Compound & Space group & Case & Theory & Remark & Result \\
\hline
HgZnSeTe & P3m1, trigonal & - & r2SCAN+D4+SOC & doubtful: it includes the strain energy of another functional's geometry & E$_f$ -0.4 eV per atom \\
Pd$_2$AgSn$_4$ & R-3m, rhombohedral & - & HSE06 & - & computed bandgap energy 0.0 eV \\
Cu$_2$Zn$_3$HgB$_2$Se$_8$ & C2, monoclinic & - & WC & - & computed bandgap energy 0.5 eV \\
ZrTaCo$_4$ & F-43m, cubic & neutral vacancy on the Co sublattice, 24-atom simulation cell & r2SCAN & - & average outward breathing displacement of the defect's nearest neighbours -0.011 Å; largest host-atom relaxation distance 0.190 Å \\
Zr4ZnC2Bi & P-6m2 & neutral Zr-on-Bi antisite, 32-atom cell & r2SCAN & - & average outward breathing displacement of the defect's nearest neighbours 0.004 Å; largest host-atom relaxation distance 0.109 Å \\
(100) Ti$_2$CuH$_2$ surface & I4/mmm, tetragonal & 9.3 Å thick film & optB88-vdW & doubtful: it includes the strain energy of another functional's geometry & γ$_{surf}$ 1.9 J m-2 \\
CaScS2 & R-3m & Cd substituting for Ca, 1 in 7 & PBEsol & - & energy of substitution 3.7 eV \\
BaCaRuAlO6 & F-43m & - & LDA (VWN) & not the ground state; doubtful: it includes the strain energy of another functional's geometry & mixing energy relative to Ba$_2$RuAlO$_6$ and Ca$_2$RuAlO$_6$ in the Fm-3m structure 23.67 meV atom⁻¹ \\
beta-gallium telluride & - & Na atom occupying a Te lattice site, sublattice concentration 1/16 & r2SCAN+D3(BJ) & - & energy of substitution 1.7 eV \\
titanium monosulfide & P6$_3$/mmc, hexagonal & Sb atom occupying a Ti lattice site, sublattice concentration 1/18 & r2SCAN & - & cell length a 3.291 Å; lattice parameter c 6.523 Å; mean distance between the dopant and its 6 nearest neighbours 2.741 Å; volume change per atom 3.162 % \\
(110) Ni$_4$CuAl$_5$ surface & P4/mmm, tetragonal & 8.2 Å thick film & HSE12 & doubtful & average DOS within approximately ±0.2 eV of the Fermi level 0.291 states/eV per atom \\
(11-20) CdGaSbSe surface & R3m, rhombohedral & 19.4 Å thick film & r2SCAN+SOC & doubtful: it includes the strain energy of another functional's geometry & γ$_{surf}$ 0.4 J m-2 \\
Ti2NiAl3 & P63/mmc & (10-10) surface, 4.4 Å film & LDA & doubtful: it includes the strain energy of another functional's geometry & γ$_{surf}$ 2.0 J m-2 \\
FeCuO & P4/nmm, tetragonal & two-dimensional crystal, 1L & rVV10 & not the ground state & work function Φ 4.8 eV \\
LaHI$_2$ & - & neutral vacancy on the H sublattice in a sheet, 64-atom simulation cell & r2SCAN & - & EA 3.5 eV \\
Cs3ReO4 & I-42m & - & r2SCAN & - & hole effective mass m$_h$* harmonically averaged over directions 3.176 m_e \\
K2TcF6 & P-3 & Ba substituting for K, 1 in 6 & r2SCAN & - & cell length a 5.784 Å; lattice parameter c 4.522 Å; mean distance between the dopant and its 12 nearest neighbours 2.818 Å; volume change per atom 0.245 % \\
Ti2Ir3Sn2 & R3m & (11-20) surface, 6.6 Å film & r2SCAN & - & avg. NN distance r$_{NN}$ 2.603 Å; slab thickness d between the centres of the outermost atoms 5.029 Å; min. internuclear distance 2.479 Å \\
CrIn2Se4 & Imma & neutral In-on-Se antisite (next to 2 Cr and 2 In), 28-atom cell, from the pure elements & PET-OMat-S (machine-learned potential) & - & formation enthalpy 1.8 eV \\
RuRhNi2 & I-4m2 & (100) surface, 3.6 Å film & r2SCAN & - & γ$_{surf}$ 2.7 J m-2 \\
H$_3$Sn$_2$PCO$_3$Cl$_2$ & P-1, triclinic & Ge atom occupying a P lattice site, sublattice concentration 1/4 & rVV10 & - & total spin magnetic moment of the cell 1 Bohr magnetons; maximum local spin moment 0.162 Bohr magnetons \\
V9Ir & C2/m & (010) surface, 6.3 Å film & r2SCAN & - & average DOS within approximately ±0.2 eV of the Fermi level 1.303 states/eV per atom \\
FeSi & - & (110) film, about 14 Å thick, with Os for the outermost Fe & rev-vdW-DF2 & - & work function Φ 5.0 eV \\
Ti$_4$Cu$_3$O$_{12}$ & Im-3, cubic & W atom occupying a Ti lattice site, sublattice concentration 1/8 & PBEsol & - & average DOS within approximately ±0.4 eV of the Fermi level 0.342 states/eV per atom \\